| crystal | case | functional | remark | IR intensity per cell with the field normal to the surface [km/mol] |
|---|---|---|---|---|
| bare Si(100), with buckled dimers (p(2×2)) | band of the rock of CH3 bonded to Si (mixed with the antisymmetric Si-C stretch of CH3 bonded to Si; the 3rd highest in wavenumber of 3 such; 2 modes per cell) at the reacting site after the step SiMe3Cl → SiMe3* + Cl*, 1.2 nm² cell | DFT-PBEsol | not checked against measurements; the product may have lower forms | 0.0 |
| amorphous InGaZnO4 with 6.9 OH per nm² | band of the wag of CH2 bonded to C and N (mixed with the umbrella of CH3 bonded to C; 2 modes per cell) at the reacting site before the step O-SiH2(NEt2)* + H2O → O-SiH2(OH)* + HNEt2 (earlier: SiH2(NEt2)2 binds at O-H and loses NEt2 as HNEt2), 1.2 nm² cell | DFT-PBEsol | not checked against measurements; one small patch, and a learned potential made the glass | 9.7 |
| hydroxylated α-Al2O3(0001) surface with 15.3 bridging OH groups per nm² | band of the symmetric Al-O stretch of OH bonded to two Al and Hf (mixed with the symmetric Hf-O stretch of OH bonded to Hf; one mode per cell) at the reacting site before the step O-H* + O-Hf(OH)3* → (O)2Hf(OH)2* + H2O (earlier: HfCl4 binds at O-H and loses Cl as HCl, then H2O replaces the grafted group's Cl with OH, releasing HCl (three times)), 1.4 nm² cell | r²SCAN+rVV10 | not checked against measurements; less sure, as it couples to atoms that were held | 0.0 |
| hydroxylated m-HfO2(-111) surface (OH coverage: 2.3 nm⁻² terminal, 2.3 nm⁻² bridging) | band of the umbrella of CH3 bonded to Al and Hf (one mode per cell) at the reacting site after the step O-H* + AlMe3 → O-AlMe2* + CH4, 1.3 nm² cell | DFT-PBEsol | not checked against measurements; the product may have lower forms | 2.3 |
| α-cristobalite SiO2(101) surface with 4.9 single silanol groups per nm² | band of the bend of OH bonded to Si (mixed with the Si-O stretch of OH bonded to Si; motion of the slab's own bonds; the 3rd highest in wavenumber of 3 such; one mode per cell) at the reacting site after the step O-H* + Mo(NtBu)2(NMe2)2 → O-Mo(NtBu)2(NMe2)* + HNMe2, 1.6 nm² cell | rev-vdW-DF2 | not checked against measurements; the product may have lower forms | 57 |
| bare Ru(0001) | band of the symmetric C-H stretch of CH2 bonded to C and Zn (one mode per cell) at the reacting site after the step ZnEt2 → ZnEt* + Et*, 1.0 nm² cell | rev-vdW-DF2 | not checked against measurements; the product may have lower forms | 4.1 |
| GaN(0001) slab with its topmost Ga atoms present as 75% Ga–NH2 and 25% Ga–NH3 | band of the Ga-N stretch of NH2 bonded to Ga (mixed with the torsion of NH2 bonded to Ga; 11 modes per cell), 1.0 nm² cell | DFT-PBEsol | not checked against measurements; the slab has an unscreened polarization field | 59 |
| bare Al(111) | band of the bend of CH bonded to two C (mixed with the C-C stretch of CH bonded to two C; bend of CH bonded to two C and Ru; the highest in wavenumber of 6 such; one mode per cell) at the reacting site after the step RuCp2 → Ru(C5H5)* + C5H5*, 1.1 nm² cell | DFT-PBEsol | not checked against measurements; the product may have lower forms | 0.0 |
| (0001) surface of β-Si3N4 bearing 6.0 NH2 and 6.0 NH per square nanometer | band of the antisymmetric B-H stretch of BH2 bonded to B and N (2 modes per cell) at the reacting site after the step N-H* + B2H6 → N-B2H5* + H2, 1.5 nm² cell | rev-vdW-DF2 | not checked against measurements; the product may have lower forms | 1.8 |
| pristine Rh(111) | band of the torsion of CH3 bonded to three Rh (one mode per cell) at the reacting site after the step InMe3 → InMe2* + Me*, 1.0 nm² cell | rev-vdW-DF2 | not checked against measurements; the product may have lower forms | 0.0 |
| bare TiN(100) | band of the antisymmetric Si-C stretch of CH3 bonded to Si (mixed with the rock of CH3 bonded to Si; the lower in wavenumber of 2 such; 2 modes per cell) at the reacting site after the step SiMe3Cl → SiMe3* + Cl*, 1.2 nm² cell | DFT-PBEsol | not checked against measurements; the product may have lower forms | 0.0 |
| pristine W(110) | band of the C-H stretch of CH bonded to two C and Ru (5 modes per cell) at the reacting site after the step RuCp2 → Ru(C5H5)* + C5H5*, 1.1 nm² cell | DFT-PBEsol | not checked against measurements; the product may have lower forms | 1.5 |